At the r²SCAN level, an O vacancy near the SiO$_{2}$/Si$_{0.75}$Ge$_{0.25}$(110) interface, with Si$_{0.75}$Ge$_{0.25}$ strained to Si (in the amorphous SiO$_{2}$, 0.3 Å away from interface 1) (remark: one site in one model; shallow levels aren't counted) shows a charge state with the lowest formation energy at every Fermi level in the Si$_{0.75}$Ge$_{0.25}$ gap of 0.00 e.